[PBEsol] CdZn3Se2Te2 (R3m), under uniaxial strain of +0.75% in the [11-20] direction: lowest zone-center optical phonon frequency (negative if imaginary) = 27.23 cm⁻¹
[PBEsol] HfSH2 (Pmn21), with the lattice vectors of HfSeH2: lowest zone-center optical phonon frequency (negative if imaginary) = 93.79 cm⁻¹
[PET-MAD-S 1.6+D3(BJ) (machine-learned potential)] Hf2SnSe6 (P-3m1): lowest zone-center optical phonon frequency (negative if imaginary) = 18.34 cm⁻¹
[PET-MAD-S 1.6 (machine-learned potential)] SrCdZn2Sn (Imm2): lowest zone-center optical phonon frequency (negative if imaginary) = 43.58 cm⁻¹